Calculated properties

Bi2K2OSc2 (space group I4/mmm, tetragonal) by r2SCAN+rVV10 -> formation enthalpy -1.44 eV/atom
AgPt4Se8 (space group F-43m, cubic) by r2SCAN meta-GGA -> shortest Pt–Se distance 2.51 Å, shortest Ag–Se distance 2.58 Å
BrCsF (space group I4/mmm, tetragonal) by r2SCAN+rVV10 -> distance between nearest bromine atoms 2.39 Å, shortest Br–F distance 2.47 Å, shortest Cs–F distance 2.91 Å
Ba2CuGa5 (space group Cmcm) by r2SCAN meta-GGA -> mean atomic volume 24.9 Å³/atom
As2CsSe4 (space group P-1, triclinic) by HSE06 hybrid DFT -> calculated minimum direct band gap 2.14 eV, calculated fundamental gap including spin–orbit effects 1.93 eV
FeMnZr (space group Amm2, orthorhombic) by r2SCAN meta-GGA -> distance between nearest iron atoms 2.50 Å, distance between nearest manganese atoms 2.52 Å, shortest Mn–Fe distance 2.54 Å, shortest Zr–Mn distance 2.94 Å
CsK4O6Re (space group C2/m, monoclinic) by r2SCAN meta-GGA -> shortest Re–O distance 1.90 Å, shortest K–O distance 2.59 Å, shortest Cs–O distance 2.84 Å
Cl6K2SnSr (space group R3, rhombohedral), 119Sn nuclear gamma resonance (NGR) spectrum by r2SCAN+rVV10 -> δ(Sn) relative to CaSnO3 or SnO2 4.37 mm/s, nuclear quadrupole splitting of Sn -0.05 mm/s, Sn-site Vzz 0.59 ×10²¹ V/m², quadrupole asymmetry parameter for tin 0.00
Nb3Sb2Te5 (space group I-43m, cubic) by HSE06 hybrid DFT -> calculated VBM–CBM gap 1.25 eV
InPtRu2Sc4 (space group R-3m, rhombohedral) by r2SCAN meta-GGA -> L* value 71, a* 1, color parameter b* 3, C* 3
Ba3Sb3Sr2 (space group P63/mcm, hexagonal) by r2SCAN+rVV10 -> bulk elastic modulus 30 GPa
AgRhZn4 (space group C2/m, monoclinic) by r2SCAN meta-GGA -> imaginary dielectric function ε2 (interband only) at 3 eV 14, imaginary dielectric function ε2 (interband only) at 5 eV 7.4
NaFeTaSe3 (space group P21/m) by r2SCAN meta-GGA -> net magnetization 0.00 μB/atom
PdIn4 (space group P4/mmm) by r2SCAN meta-GGA -> G-modulus 14.0 GPa, Young's modulus E 38.9 GPa, Poisson ratio 0.39, density ρ 7.60 g cm⁻³, modulus of hydrostatic compression 57.7 GPa, Ranganathan–Ostoja-Starzewski anisotropy index 3.8
Bi3IrO7 (space group P-1) by r2SCAN meta-GGA -> stiffness coefficient c44 54.9 GPa, stiffness coefficient c55 60.5 GPa, stiffness coefficient c66 47.9 GPa, stiffness coefficient c14 7.6 GPa, stiffness coefficient c15 2.4 GPa, stiffness coefficient c16 -10.9 GPa
Ba2GaPt6Si (space group R-3m, rhombohedral) by r2SCAN meta-GGA -> number of 4p electrons per gallium atom in filled states 2.5, mean energy of the filled gallium 4p states measured from the Fermi level -3.43 eV, number of 3p electrons per silicon atom in filled states 3.0, mean energy of the filled silicon 3p states measured from the Fermi level -4.38 eV